* LiHSeO3 [P2_12_12_1]: r²SCAN frequency of the most intense Raman mode 573 1/cm, percentage of the total Raman spectral area in the strongest line 14, scattering efficiency of the strongest Raman-active phonon 76 ×10⁻⁹ per cm per sr, differential Raman cross section per unit volume summed over all lines 530 ×10⁻⁹ per cm per sr, average electronic dielectric constant 2.66
* GeTe2 [I-42d], positive charge carriers (holes): HSE06+SOC (S²σ/τ)_max at room temperature subject to abs(S) ≥ 100 μV/K 3.0 ×10¹⁰ W/(m K² s), (S²σ/τ)_max at T = 600 K subject to abs(S) ≥ 100 μV/K 19 ×10¹⁰ W/(m K² s)